Computed values

When S substituting for Al at the Σ5 (210)[001] symmetric tilt grain boundary in CsCl-type RuAl (one solute atom per 1.19 nm²) is calculated with RPBE (remark: not checked against measurements), the change in Griffith work of interfacial separation per solute atom (Rice-Wang, negative if embrittling), solute at the energetically preferred site on either fracture surface is -0.99 eV.
When W at the Mo/β-Si3N4 coincidence phase boundary, (110) plane of Mo against (0001) plane of β-Si3N4 (one solute atom per 1.05 nm², with Si3N4 strained 3.6% and 1.5% to fit a 15:2 surface-cell match at 19.5° rotation) is calculated with GGA-PBEsol (remark: the same calculation in r2SCAN missed its lab check; an idealized interface, with no sites tried inside the Si3N4; includes a transfer of charge that parted faces wouldn't have), the Rice-Wang strengthening energy per solute atom (positive = strengthening, negative = embrittling), solute remaining on the Si3N4 surface is 1.77 eV.
We ran GGA-PBEsol on W solute at the CSL-matched Mo(110)‖Ti(0001) interface (1.05 nm² of interface per solute atom, supercell with 15:14 surface cells, rotation angle 0.4°, in-plane strains in Ti of 1.4% and -0.6%) (remark: the same calculation in r2SCAN missed its lab check; an idealized interface, with no sites tried inside the Ti; the partner has distorted; a lower, rearranged form isn't counted) and found that its change in Griffith work of interfacial separation per solute atom (Rice-Wang, negative if embrittling), solute on the titanium fracture surface is 3.05 eV.
We ran RPBE on the Σ5 (210)[001] symmetric tilt CSL boundary in L1₂ Al3Sc with Sc substituted by W (A = 1.12 nm² per solute) (remark: not checked against measurements) and found that its change in Griffith work of interfacial separation per solute atom (Rice-Wang, negative if embrittling), solute at the energetically preferred site on either fracture surface is -0.25 eV.
When the H-doped Σ3(110) twist grain boundary in bcc molybdenum (A = 0.84 nm² per solute) is calculated with RPBE (remark: only its sign in r2SCAN was checked against measurements), the change in Griffith work of interfacial separation per solute atom (Rice-Wang, negative if embrittling), solute at the energetically preferred site on either fracture surface is -0.79 eV.
When interfacial Cl in the Rh(111)/Ta-TaN(0001) coincidence interface (Ta-terminated TaN, WC structure type) (one solute atom per 1.00 nm², with TaN strained 1.5% and 1.5% to fit a 16:13 surface-cell match at 13.9° rotation) is calculated with r2SCAN meta-GGA (remark: this method missed its lab check; an idealized interface, with no sites tried inside the TaN; the host has moments that may be an artifact; the conductor would break within itself first), the change in Griffith work of interfacial separation per solute atom (Rice-Wang, negative if embrittling), solute on the rhodium fracture surface is -4.32 eV and the ΔW_sep (solute on the Rh fracture surface) is -0.69 J/m2.
We ran GGA-PBEsol on S segregant at the N-terminated Rh(111)/TiN(111) coincidence interface (one solute atom per 1.00 nm², with TiN strained -0.4% and -0.4% to fit a 16:13 surface-cell match at 13.9° rotation) (remark: the same calculation in r2SCAN missed its lab check; an idealized interface, with no sites tried inside the TiN) and found that its Rice-Wang strengthening energy per solute atom (positive = strengthening, negative = embrittling), solute remaining on the TiN surface is -0.30 eV.
When H at the coincidence boundary between Mo (001) and TiN (001) (one solute atom per 0.79 nm², with TiN strained -0.7% and -0.7% to fit a 8:9 surface-cell match at 45° rotation) is calculated with GGA-PBEsol (remark: the same calculation in r2SCAN missed its lab check; an idealized interface, with no sites tried inside the TiN), the Rice-Wang strengthening energy per solute atom (positive = strengthening, negative = embrittling), solute remaining on the TiN surface is 0.68 eV.
We ran rev-vdW-DF2 on interstitial H at the coincidence interface of Pnma NiSi(010) with two sheets of graphene (one solute atom per 1.13 nm², matched at 4:21 surface cells, rotated by 12.6°, graphene strained by 2.4% and 1%) (remark: the same calculation in r2SCAN missed its lab check; an idealized interface, with no sites tried inside the graphene) and found that its Rice-Wang cohesion enhancement per segregant atom on the graphene fracture face (negative values indicate embrittlement) is 1.84 eV.
When N at the Σ13 (431) symmetric tilt grain boundary about [-111] in fcc Cu (A = 0.98 nm² per solute) is calculated with r2SCAN meta-GGA (remark: only its sign was checked against measurements), the change in Griffith work of interfacial separation per solute atom (Rice-Wang, negative if embrittling), solute at the energetically preferred site on either fracture surface is -0.26 eV and the change in work of separation per area, solute in the most favourable surface site on either side of the fracture is -0.04 J/m2.
We ran GGA-PBEsol on F segregant at the N-terminated Ir(111)/TiN(111) coincidence interface (one solute atom per 1.02 nm², with TiN strained 0.8% and 0.8% to fit a 16:13 surface-cell match at 13.9° rotation) (remark: the same calculation in r2SCAN missed its lab check; an idealized interface, with no sites tried inside the TiN) and found that its change in Griffith work of interfacial separation per solute atom (Rice-Wang, negative if embrittling), solute on the iridium fracture surface is -1.26 eV.
When Ru at the coincidence boundary between Cu (001) and TiN (001) (one solute atom per 0.83 nm², with TiN strained 1.5% and 1.5% to fit a 13:9 surface-cell match at 33.7° rotation) is calculated with RPBE (remark: the same calculation in r2SCAN missed its lab check; an idealized interface, with no sites tried inside the TiN), the Rice-Wang strengthening energy per solute atom (positive = strengthening, negative = embrittling), solute remaining on the TiN surface is 2.60 eV.
We ran RPBE on hydrogen interstitial at the coincident-site interface joining B20 CoSi(001) to the N-terminated TiN(111) face (one solute atom per 1.15 nm², with TiN strained 1.5% and -2.4% to fit a 6:15 surface-cell match at 0° rotation) (remark: the same calculation in r2SCAN missed its lab check; an idealized interface, with no sites tried inside the TiN; the host has moments that may be an artifact; the interface was relaxed in a higher electronic state) and found that its Rice-Wang strengthening energy per solute atom (positive = strengthening, negative = embrittling), solute remaining on the CoSi surface is -0.21 eV.
When Al substituted for Si at the (211) twin boundary of C11b-type WSi2 (A = 0.85 nm² per solute) is calculated with GGA-PBEsol (remark: not checked against measurements), the change in Griffith work of interfacial separation per solute atom (Rice-Wang, negative if embrittling), solute kept at the site where cleavage finds it is 0.66 eV.
We ran RPBE on Ag solute at the CSL-matched Cu(111)‖Ti(0001) interface (0.66 nm² of interface per solute atom, supercell with 4:3 surface cells, rotation angle 30°, in-plane strains in Ti of -0.6% and -0.6%) (remark: the same calculation in r2SCAN missed its lab check; an idealized interface, with no sites tried inside the Ti; the conductor would break within itself first) and found that its change in Griffith work of interfacial separation per solute atom (Rice-Wang, negative if embrittling), solute on the copper fracture surface is -0.40 eV.
We ran RPBE on Ni at the coincidence interface of Rh(111) with β-Si3N4(0001) (one solute atom per 1.56 nm², matched at 25:3 surface cells, rotated by 30°, Si3N4 strained by 2% and 2%) (remark: the same calculation in r2SCAN missed its lab check; an idealized interface, with no sites tried inside the Si3N4; includes a transfer of charge that parted faces wouldn't have) and found that its Rice-Wang strengthening energy per solute atom (positive = strengthening, negative = embrittling), solute remaining on the Si3N4 surface is 0.89 eV.